DFT results

Task: estimate the r²SCAN+DMFT at 600 K with J = 0.67 eV and a fixed double counting result for Mn6RuRh (space group #123) (j: 0.67, double counting: fixed, bands: r2scan, kelvin: 600).
Answer: sensitivity of the electrical resistivity to a factor-of-ten decrease in the assumed scattering rate 7 %, paramagnetic PF (DMFT, 600 K) 0.0 μW/(cm K²) and electronic thermal conductivity κe in the paramagnetic state at 600 K from DMFT 17.2 W/m·K

Q: What does r²SCAN+DMFT at 600 K with a fixed double counting give for YCo3Ga2 (space group #191)?
A: The sensitivity of the electrical resistivity to a factor-of-ten decrease in the assumed scattering rate is 63 %.

Task: estimate the r²SCAN+DMFT at 600 K with a fixed double counting result for MnPd4 (space group I4/m).
Answer: sensitivity of the electrical resistivity to a factor-of-ten decrease in the assumed scattering rate 75 %

Q: What does r²SCAN+DMFT at 600 K with J = 0.95 eV and a fixed double counting give for FeCoB (space group Fmmm) (j: 0.95, double counting: fixed, bands: r2scan, kelvin: 600)?
A: The sensitivity of the electrical resistivity to a factor-of-ten decrease in the assumed scattering rate is 15 % and the electronic thermal conductivity κe in the paramagnetic state at 600 K from DMFT is 16.9 W/m·K.

Task: estimate the r²SCAN+DMFT at 600 K with a fixed double counting result for Nb2Mn3Ir (space group #194).
Answer: sensitivity of the electrical resistivity to a factor-of-ten decrease in the assumed scattering rate 49 %

Task: estimate the r²SCAN+DMFT at 600 K with a fixed double counting result for Mn2CoSn (space group #44).
Answer: sensitivity of the electrical resistivity to a factor-of-ten decrease in the assumed scattering rate 1 %, paramagnetic PF (DMFT, 600 K) 0.0 μW/(cm K²) and electronic thermal conductivity κe in the paramagnetic state at 600 K from DMFT 7.3 W/m·K

Q: What does r²SCAN+DMFT at 600 K with J = 0.55 eV and a fixed double counting give for Mn3AlC (space group #221) (j: 0.55, double counting: fixed, bands: r2scan, kelvin: 600)?
A: The sensitivity of the electrical resistivity to a factor-of-ten decrease in the assumed scattering rate is 30 % and the electronic thermal conductivity κe in the paramagnetic state at 600 K from DMFT is 10.0 W/m·K.

Q: What does PBEsol+DMFT at 600 K give for Sr4Cu3Mn2O4S4 (space group #72)?
A: The sensitivity of the electrical resistivity to a factor-of-ten decrease in the assumed scattering rate is 6 %, the electronic thermal conductivity κe in the paramagnetic state at 600 K from DMFT is 0.7 W/m·K and the paramagnetic PF (DMFT, 600 K) is 0.0 μW/(cm K²).

Task: estimate the r²SCAN+DMFT at 600 K result for Ruddlesden-Popper Ba2RuO4.
Answer: sensitivity of the electrical resistivity to a factor-of-ten decrease in the assumed scattering rate 31 % and electronic thermal conductivity κe in the paramagnetic state at 600 K from DMFT 3.7 W/m·K

Q: What does r²SCAN+DMFT at 600 K with a fixed double counting give for Cr3AlB4 (space group #47)?
A: The sensitivity of the electrical resistivity to a factor-of-ten decrease in the assumed scattering rate is 78 %.

Q: What does r²SCAN+DMFT at 600 K with a fixed double counting give for Fe8Ni (space group I4/mmm)?
A: The sensitivity of the electrical resistivity to a factor-of-ten decrease in the assumed scattering rate is 10 %, the paramagnetic PF (DMFT, 600 K) is 0.0 μW/(cm K²) and the electronic thermal conductivity κe in the paramagnetic state at 600 K from DMFT is 20.2 W/m·K.

Q: What does r²SCAN+DMFT at 600 K with a fixed double counting give for Fe5Ni7 (space group #12)?
A: The sensitivity of the electrical resistivity to a factor-of-ten decrease in the assumed scattering rate is 5 %, the paramagnetic PF (DMFT, 600 K) is 1.1 μW/(cm K²) and the electronic thermal conductivity κe in the paramagnetic state at 600 K from DMFT is 17.6 W/m·K.

Task: estimate the r²SCAN+DMFT at 600 K with a fixed double counting result for Mn3Fe3Ga2 (space group Pmmm).
Answer: sensitivity of the electrical resistivity to a factor-of-ten decrease in the assumed scattering rate 3 %, paramagnetic PF (DMFT, 600 K) 0.0 μW/(cm K²) and electronic thermal conductivity κe in the paramagnetic state at 600 K from DMFT 10.1 W/m·K

Q: What does PBEsol+DMFT at 600 K give for Tl2Ru2O7 (space group #227) (double counting: following, bands: pbesol, kelvin: 600)?
A: The sensitivity of the electrical resistivity to a factor-of-ten decrease in the assumed scattering rate is 10 %, the paramagnetic PF (DMFT, 600 K) is 0.0 μW/(cm K²) and the electronic thermal conductivity κe in the paramagnetic state at 600 K from DMFT is 3.8 W/m·K.

Task: estimate the r²SCAN+DMFT at 600 K with a fixed double counting result for Cr5S8 (space group #12).
Answer: sensitivity of the electrical resistivity to a factor-of-ten decrease in the assumed scattering rate 9 %, paramagnetic PF (DMFT, 600 K) 7.6 μW/(cm K²) and electronic thermal conductivity κe in the paramagnetic state at 600 K from DMFT 1.8 W/m·K

Q: What does r²SCAN+DMFT at 600 K with a fixed double counting give for SrMnSb2 (space group #129)?
A: The sensitivity of the electrical resistivity to a factor-of-ten decrease in the assumed scattering rate is 81 %.